Simulation summary

Calculations on a (111) slab of L12 TiCo3 (slab thickness = 4.1 Å) with PBEsol (remark: doubtful) yield a work function of 4.6 eV.
With LDA, we obtain for trigonal GeBrI in P3m1, trigonal a V/N of 30 Å3/atom.
Calculations on a neutral oxygen vacancy (VO) (site 4 of 6) in trigonal La3YO6 in P3m1, trigonal (30-site supercell, all Δμ = 0 relative to the elemental phases) with SevenNet-l3i5 (machine-learned potential) yield an energy of formation of 6.6 eV.
Calculations on an ultrathin sheet of monoclinic W3S5Te in Cm, monoclinic (1 monolayer) with HSE06@PBE (remark: doubtful) yield an IP of 5.2 eV.
Calculations on tetragonal HfZr5Si2O16 in I-4m2, tetragonal with PBEsol (remark: doubtful) yield a hole effective mass (harmonic mean over directions) of 2.784 m₀.
Calculations on a thin film exposing the (001) face of PbSe (thickness ≈ 9 Å) with MS2 yield an IP of 4.6 eV.
Calculations on zirconium replacing tantalum (Zr_Ta) in cubic TaV4Cr in F-43m, cubic (1-in-4 replacement) with r²SCAN yield an average DOS within approximately ±0.4 eV of the Fermi level of 0.706 states/eV per atom.
With GFN1-xTB (tight binding), we obtain for orthorhombic InGaPAs in Pmn21, orthorhombic a compression modulus of 64 GPa.